DFT results

At the r2SCAN level, a fluorine–hydrogen defect pair (F_O–Hᵢ) in HfO₂ (Pca2₁, orthorhombic) (charge 0, at a 3-fold site of O, C1 symmetry, local vibrational mode: the highest of 3) shows a fraction of the mode's kinetic energy localized on the defect's H atom of 0.98.

According to LAK on r2SCAN geometries, an O atom (bonded to 3 In and 1 Zn; 3.76 Å from the defect) at an O vacancy (charge +2; the missing O was bonded to 2 In and 1 Zn; nearest metals In at 1.9 Å, Zn at 2.0 Å, In at 2.2 Å, In at 3.0 Å and In at 3.2 Å) in amorphous In-Zn oxide (In:Zn = 5:1) (remark: such values missed their lab check; a learned potential made the glass; the structure isn't a minimum in HSE06) has a C_Q(¹⁷O) of 1.67 MHz.

At the LC-ωPBE-D3(BJ)/SMD//B3LYP-D4 level, the aqueous reaction HF + GeHF2(SiH3) → GeHF3 + SiH4 (undissociated molecules at 1 mol/L in pure water, no explicit solvent) (remark: checked against only a few measurements; the continuum hydrates HF too weakly) shows a ΔG_rxn at 25 °C of -40.2 kJ mol⁻¹.

According to r2SCAN+rVV10, monoclinic (P21/c) ZrO₂ with Ga on 12.5% of cation sites and F on 6.25% of anion sites (stress-free, one quasi-random Zr28Ga4O60F4 cell) has an ECN(F) of 2.5 and a mean interatomic distance from F to its bonded neighbors of 2.168 Å.

According to transition-state theory on rev-vdW-DF2//r2SCAN+rVV10, the reaction O-H* + HfCl4 → O-HfCl3* + HCl (first ligand exchange) on OH-terminated amorphous Ta₂O₅ (4.7 OH nm⁻²) (1.27 nm² cell) (remark: r2SCAN+rVV10 missed its lab check on barriers; one patch of a glass that a learned potential made) has a log10 of the first-order rate constant in s⁻¹ for barrier crossing from the adsorbed state at 100 °C of 5.4, a log10 of the first-order rate constant in s⁻¹ for barrier crossing from the adsorbed state at 200 °C of 7.2, a log10 of the first-order rate constant in s⁻¹ for barrier crossing from the adsorbed state at 300 °C of 8.3 and a log10 of the first-order rate constant in s⁻¹ for barrier crossing from the adsorbed state at 400 °C of 9.1.

At the r2SCAN+rVV10 level, a surface Ru atom (bonded to 9 Ru, and to Cl and Si of the adsorbate; level with the adsorbate-free surface's top heavy atom) beside intact adsorbed SiCl2 on pristine Ru(0001) (coverage 0.99 per nm²) (remark: at best metastable, as a reacted form is lower) shows a shortest Ru–Ru bond length of 2.59 Å, a longest Ru–Ru bond length of 2.78 Å, a distance from surface Ru to the bonded Cl atom of the adsorbate of 2.50 Å and a distance from surface Ru to the bonded Si atom of the adsorbate of 2.83 Å.

At the r2SCAN level, an O atom (bonded to 3 In and 1 Zn; to 2 In and 2 Zn without the defect; 2.66 Å from the defect) at interstitial H (charge -1; as H on metal; nearest metals Zn at 1.7 Å, In at 1.8 Å, Zn at 2.9 Å, Ga at 3.2 Å and In at 3.4 Å) in amorphous InGaZnO4 (cooled at 270 K/ps) (remark: such values missed their lab check; a learned potential made the glass; usually not the lowest form at this charge; includes a lasting rearrangement of the glass) shows a C_Q(¹⁷O) of -2.71 MHz and a quadrupolar asymmetry parameter η_Q of 0.77.

At the ωB97X-D3(BJ) level, gaseous TaBr4⁺ (singlet, cation of: tantalum tetrabromide) shows a Hirshfeld charge on Ta of 0.58 e and a charge on each bromine atom by Hirshfeld partitioning of 0.10 e.

At the optB86b-vdW on r2SCAN geometries level, nickel diffusion via vacancies in MoSi₂ (I4/mmm, tetragonal) (on Mo's site, paired with a vacancy of Mo) (remark: the same calculation in r2SCAN missed its lab check; may not be converged with the cell's size; an upper bound) shows an E_a for diffusion at constant c_v of 5.50 eV.

At the ωB97M-V//ωB97X-D3(BJ) level, gaseous SiH3SiH (name: silylsilylene) shows a Si 3p contribution to the orbital occupied by the extra electron at the optimized anion geometry of 92 %, a H 1s contribution to the orbital occupied by the extra electron at the optimized anion geometry of 6 % and an RMS radius of the excess-electron orbital in the relaxed anion of 2.0 Å.

According to B2GP-PLYP-D3(BJ)//ωB97X-D3(BJ), the gas-phase dissociation AlMe2(acac) → AlMe(acac) + CH3 (acac: acetylacetonato) (remark: not checked against measurements) has a dissociation energy at 0 K of 3.70 eV.

According to PBEsol, Hf₀.₅Zr₀.₅O₂ with the monoclinic P21/c structure, Ca acceptors on 3.12% of the cation sublattice, O-site vacancies (1.56%) providing charge compensation (clamped to the polar phase's (001) plane at 0% biaxial strain, in its own lowest orientation, one quasi-random Zr16Hf15CaO63 cell) (remark: not checked against measurements) has a theoretical E_g (counting any defect levels) of 3.8 eV.

At the HISS level, a regular Hf-O bond near the interface of HfO2 on Si(001) (1.7 Å into the amorphous HfO2 from interface 1, the upper (001) face of Si against HfO2, total charge 0, reaction: among the atoms of Hf-O + H2, a step that breaks Si-O and H-H and forms Si-H, O-Hf and O-H) (remark: one path at one site in one model; an end point may not be fully relaxed; the path dips below its start; not checked against measurements) shows a reaction energy of 1.29 eV.

At the ωB97X-D3(BJ) level, gaseous NbI2 (name: niobium diiodide) shows a centre-to-ligand Nb–I distance of 2.621 Å and an angle between two Nb–I bonds of 167 degrees.

According to rev-vdW-DF2, the reaction CO2* → CO* + O* on Pt(111) (remark: not checked against measurements) has a reaction energy for separately adsorbed reactants and products of 0.09 eV.

According to ωB97M-V/SMD//B3LYP-D4 with no outer waters, the aqueous [Ru(C₂H₆O₇P₂)(H₂O)₄]⁺ ion (octahedral, doublet, ligand bound by 2 phosphoryl O, protonated at alcohol O and phosphoryl O ×2; ligand, in any protonation state: 1-hydroxyethane-1,1-diphosphonate) has a lowest Wiberg bond order from Ru to the ligand's phosphoryl O of 0.48, a highest Wiberg bond order from Ru to the ligand's phosphoryl O of 0.49 and a WBI for the Ru–O_water bond of 0.35.